monoclinic SiPN3 (space group Cc, monoclinic); r2SCAN+rVV10; crystal density 3.02 g/cm^3; energy relative to the most stable decomposition products 6 meV per atom; atomisation energy per atom 5.42 eV atom⁻¹
HfWTc2 (space group Fm-3m), (100) surface; DFT-r2SCAN; work function 3.51 eV
hexagonal ThFeCo4 (space group P-6m2, hexagonal); DFT-r2SCAN; V/N 14.4 Å3/atom
tetragonal Ti4NbN4 (space group I4/m, tetragonal); PBEsol+DMFT at 600 K, paramagnetic; mass renormalisation factor within DMFT 1.17; Sommerfeld parameter γ per f.u. in dynamical mean-field theory (DMFT) 12.6 mJ/(mol K²); instantaneous on-site magnetic moment m_inst (DMFT) 1.671 μ_B; local magnetic moment at long times in dynamical mean-field theory 0.13 μ_B; DMFT gap in the paramagnetic phase 0.0 eV
rhombohedral Ag3BiTe3 (space group R-3, rhombohedral), compare: mixture; RPBE; RPBE band gap 0.86 eV
monoclinic Ag2ZnMnO4 (space group P2/c, monoclinic); r2SCAN+U; theoretical band gap 0.93 eV
rhombohedral Zr5Bi (space group R32, rhombohedral); DFT-r2SCAN; net magnetization 0.00 Bohr magnetons per atom
rhombohedral Sr2Ni5Cu12 (space group R-3m, rhombohedral); DFT-r2SCAN; largest site-resolved magnetic moment 0.40 μ_B; saturation magnetisation μ_0M_s 0.05 T; Fermi-level spin polarization magnitude 9 %; ferromagnetic stabilization energy relative to the lowest competing magnetic order 7 meV per magnetic atom
ScHfSi2 (space group P21/m); DFT-r2SCAN; net magnetization 0.00 Bohr magnetons per atom
orthorhombic ZrNiZn4 (space group Cmcm, orthorhombic); DFT-r2SCAN; G 38 GPa; tensile modulus 103 GPa
MnIr7 (space group Fm-3m); DFT-r2SCAN; net magnetization 0.00 Bohr magnetons per atom
orthorhombic rubidium pentafluoroantimonate (space group Cmcm, orthorhombic); DFT-HSE06; theoretical direct band gap 6.24 eV